Computed values

LaEuAlO4 (I4mm) by DFT-r2SCAN -> magnetic moment per atom 0.0 Bohr magnetons per atom
UMnB4 (Cmmm) by DFT-r2SCAN -> magnetic moment per atom 0.0 Bohr magnetons per atom
YCrSe3 (Pnma) by DFT-r2SCAN -> magnetic moment per atom 0.6 Bohr magnetons per atom
MnRhIr2 (P4/mmm) by DFT-PBE -> atomic volume 14 A^3/atom
BaFe3Ti4O12 (Im-3) by r²SCAN+U -> ρ_calc 5.28 g/cm^3, E_hull (compound itself excluded from the hull) 62 meV/atom
KBrF2 (P4/mmm) by DFT-r2SCAN -> formation energy -1.8 eV per atom
ZrRu2Be (Fm-3m) by DFT-r2SCAN -> calculated E_gap 0.0 eV
monoclinic K2SnBr6 by r²SCAN+rVV10 -> calculated E_gap 2.1 eV
TlTaO3 (Pm-3m) by DFT-HSE06 -> calculated direct band gap 1.47 eV
Mn2B (P4/mmm) by DFT-r2SCAN -> largest local moment 3.48 μ_B, saturation magnetic polarisation Js 2.05 T, magnitude of the spin polarisation P at the Fermi energy 23 %, energy by which FM order is favored over the best competing order 57 meV per magnetic atom
TeS2 (P-3m1) by r²SCAN+rVV10 -> magnetic moment per atom 0.0 Bohr magnetons per atom
half-Heusler YNiBi (F-43m) by r²SCAN+rVV10 -> magnetic moment per atom 0.0 Bohr magnetons per atom
(C2H7N)(C2N2S4) (P1) by r²SCAN+D4 -> ρ_calc 1.43 g/cm^3
MgBe3C2 (P4/nmm) by diffusion Monte Carlo on cohesion (with LDA's fixed nodes, against r²SCAN+rVV10) -> cohesive energy correction ΔE_coh from diffusion quantum Monte Carlo -0.38 eV per atom
K8Ni2Mo3O16 (P1) by r²SCAN+U (remark: the magnetic order is undecided) -> largest local moment 0.84 μ_B
LaZnGa (P63/mmc) by DFT-r2SCAN -> K0 66 GPa
Cs2RbCl3 (P-3m1) by r²SCAN+rVV10 -> calculated direct band gap 5.96 eV
RhI2Cl (C2/m) by r²SCAN+rVV10 -> formation energy -0.5 eV per atom
LiB3O5 (P1) by DFT-r2SCAN -> ρ_calc 2.73 g/cm^3, crystal binding energy relative to isolated atoms 6.33 eV per atom; vs expt.: LiB3O5 (Pna21): density = 2.474 g/cm³ (single crystal)
ErIr2B2 (Fddd) by DFT-PBE (remark: 4f levels left out) -> calculated E_gap 0.0 eV
SbF3 (R-3) by DFT-r2SCAN -> electronic contribution to the dielectric constant from r2SCAN 2.54
Mg(N3)2 (Ama2) by DFT-r2SCAN -> atomic volume 20 A^3/atom
RbNaMn2N4 (R3) by DFT-r2SCAN -> atomic volume 15 A^3/atom
Sr2SiS4 (P21/m) by r²SCANh -> magnetic moment per atom 0.0 Bohr magnetons per atom
CaMnGe (Amm2) by DFT-r2SCAN -> formation energy -0.5 eV per atom
Gd2Os2Al (Cmmm) by DFT-PBE -> largest local moment 7.01 μ_B, saturation magnetic polarisation Js 0.00 T, magnitude of the spin polarisation P at the Fermi energy 0.0 %, energy by which FM order is favored over the best competing order -7 meV per magnetic atom
NdAgCl4 (I41/a) by DFT-r2SCAN -> atomic volume 26 A^3/atom
MnTi7Ta2O20 (Cmmm) by r²SCAN+U -> formation energy -3.2 eV per atom
Tl3GdO4 (R-3m) by DFT-r2SCAN -> ρ_calc 10.16 g/cm^3, E_hull (compound itself excluded from the hull) 79 meV/atom, crystal binding energy relative to isolated atoms 4.29 eV per atom
BeV2O6 (P43212) by PET-MAD corrected by r²SCAN, by heating in classical dynamics -> first structural phase transition temperature (change in average-structure symmetry, MD with a DFT-corrected MLIP) 75 K
Rb2ThCl6 (Fm-3m) by r²SCAN+rVV10 -> magnetic moment per atom 0.0 Bohr magnetons per atom
WRe2B (Pnma) by DFT-PBE -> calculated E_gap 0.0 eV